Calculated properties

Q: What does r2SCAN meta-GGA give for a neutral La interstitial in La6CN2O3 [C2/m] (36-atom cell, from the pure elements)?
A: The formation energy is 5.8 eV.